Simulation summary

Formula & System & Functional & Remark & Result \\
\hline
an O vacancy near the interface of HfSiO4 on Si(001) & 0.4 Å into the amorphous HfSiO4 from interface 1, the upper (001) face of Si against HfSiO4, at a site bonded to 1 Hf + 1 Si & HSE06 & one site in one model; one charge is only metastable; a lower structure may be missing; this method missed its lab check & E$_{t}$ − E$_{v}$ (+2/+1), Si -0.03 eV; distance of the (+2/+1) trap level below E$_{C}$ of Si 1.16 eV; (+2/+1) charge transition level above the VBM of amorphous HfSiO$_{4}$ 2.73 eV; conduction band minimum of amorphous HfSiO$_{4}$ minus the (+2/+1) charge transition level 3.17 eV; E$_{t}$ − E$_{v}$ (+2/0), Si -0.04 eV; distance of the (+2/0) trap level below E$_{C}$ of Si 1.16 eV \\
an N vacancy near the interface of Si2N2O on Si(001) & 1.7 Å into the amorphous Si2N2O from interface 2, at a site bonded to 3 Si & TASK & one site in one model; a nearby site is lower; a lower state of another sort isn't counted; the same calculation in HSE06 missed its lab check & E$_{t}$ − E$_{v}$ (+1/0), Si 0.23 eV \\
V_N near the Si$_{3}$N$_{4}$/Si(111) interface & within a-Si$_{3}$N$_{4}$, 3.6 Å beyond interface 2, first shell of 3 Si & r2SCAN & one site in one model; one charge is only metastable; the glass itself may hold the carrier; includes a wider rearrangement of the stack; the carrier is trapped on other atoms nearby; its rebonding leaves an atom further out short of a bond; not converged with the cell's size; the same calculation in HSE06 missed its lab check & E$_{t}$ − E$_{v}$ (+2/+1), Si -0.74 eV; E$_{t}$ − E$_{v}$ (+1/0), Si 1.05 eV \\
interstitial H in the SiO$_{2}$/Si(110) interface region & 7.5 Å into Si from interface 2, 2 Si bonds at q = +1, 1 Si bonds at q = -1 & HISS & one site in one model; the same calculation in HSE06 missed its lab check & E$_{t}$ − E$_{v}$ (+1/-1), Si 1.06 eV \\
V_O near the Si$_{4}$O$_{5}$N$_{2}$/Si(001) interface & within a-Si$_{4}$O$_{5}$N$_{2}$, 2.7 Å beyond interface 2, first shell of 2 Si & r2SCAN & one site in one model; one charge is only metastable; the same calculation in HSE06 missed its lab check & E$_{t}$ − E$_{v}$ (+1/0), Si -0.78 eV \\
V_O near an interface of Hf$_{0.5}$Zr$_{0.5}$O$_{2}$/SiO$_{2}$/Si(001) & 2.6 Å into the amorphous SiO2 from interface 3, the second interface of SiO2 with Hf0.5Zr0.5O2, at a site bonded to 1 Hf + 1 Si & HSE06 & one site in one model; this method missed its lab check & E$_{t}$ − E$_{v}$ (+2/+1), Si 0.31 eV; distance of the (+2/+1) trap level below E$_{C}$ of Si 0.81 eV; (+2/+1) charge transition level above the VBM of amorphous Hf$_{0.5}$Zr$_{0.5}$O$_{2}$ 3.60 eV; conduction band minimum of amorphous Hf$_{0.5}$Zr$_{0.5}$O$_{2}$ minus the (+2/+1) charge transition level 1.71 eV; (+2/+1) charge transition level above the VBM of amorphous SiO$_{2}$ 4.13 eV; conduction band minimum of amorphous SiO$_{2}$ minus the (+2/+1) charge transition level 3.34 eV \\
an O vacancy near the interface of HfO2 on Si(001) & 5.2 Å into the amorphous HfO2 from interface 2, the lower (001) face of Si against HfO2, at a site bonded to 3 Hf & HSE06 & one site in one model; one charge is only metastable; the defect moves or rebonds away from this site; a nearby site is lower; a lower structure may be missing; this method missed its lab check & E$_{t}$ − E$_{v}$ (+2/+1), Si 2.46 eV; distance of the (+2/+1) trap level below E$_{C}$ of Si -1.33 eV; (+2/+1) charge transition level above the VBM of amorphous HfO$_{2}$ 5.15 eV; conduction band minimum of amorphous HfO$_{2}$ minus the (+2/+1) charge transition level 0.41 eV \\
V_O near the Al$_{2}$O$_{3}$/Si(001) interface & interface 2 between the lower (001) face of Si and amorphous Al$_{2}$O$_{3}$, 3.8 Å into the Al$_{2}$O$_{3}$, 3 Al nearest neighbours & HSE06 & one site in one model; one charge is only metastable; includes a wider rearrangement of the stack; not converged with the cell's size; this method missed its lab check & E$_{t}$ − E$_{v}$ (+1/0), Si -0.07 eV; distance of the (+1/0) trap level below E$_{C}$ of Si 1.20 eV; (+1/0) charge transition level above the VBM of amorphous Al$_{2}$O$_{3}$ 3.04 eV; conduction band minimum of amorphous Al$_{2}$O$_{3}$ minus the (+1/0) charge transition level 2.39 eV \\
Ge vacancy (V_Ge) near the interface of a coherent Si$_{0.75}$Ge$_{0.25}$ film on Si(001) & in Si$_{0.75}$Ge$_{0.25}$, 2.1 Å from interface 1, bonded to 4 Si atoms & HSE06 & one site in one model; a nearby site is lower; a lower state of another sort isn't counted; this method missed its lab check & E$_{t}$ − E$_{v}$ (-1/-2), Si 0.78 eV; distance of the (-1/-2) trap level below E$_{C}$ of Si 0.35 eV \\
interstitial H near the interfaces of the ZrO$_{2}$/SiO$_{2}$/Si(001) structure & 6.5 Å into Si, measured from interface 1, the upper (001) Si face in contact with SiO$_{2}$, 2 Si bonds (q = +1), 1 Si bonds (q = -1) & HISS & one site in one model; a metastable level in HSE06; its depth differs with its charge; the same calculation in HSE06 missed its lab check & E$_{t}$ − E$_{v}$ (+1/0), Si 1.17 eV \\